DFT results

a mean-field microkinetic model on r²SCAN+rVV10//rev-vdW-DF2 (worse than guessing on published processes) predicts that thermal ALD of PtSi on Si-terminated PtSi(011) (b < a < c setting) using Pt(acac)2 followed by SiH3Cl (doses: 10 Pa for 2 s then 100 Pa for 10 s, with 5 s purges, acac: acetylacetonate) (remark: this model missed its lab check; the model has no sink for the precursor's carbon, so any that stays limits growth; saturation is unsure, as dense layers rebuild the surface; no growth of PtSi, with solid SiO2 favoured; that may be false, as this functional puts deposition too far uphill) has a net Pt growth per cycle (100 °C) of 0.00 atoms/nm², a net Si growth per cycle (100 °C) of 0.00 atoms/nm², a net Pt growth per cycle (200 °C) of 0.00 atoms/nm², a net Si growth per cycle (200 °C) of 0.00 atoms/nm², a net Pt growth per cycle (300 °C) of 0.00 atoms/nm² and a net Si growth per cycle (300 °C) of 0.00 atoms/nm².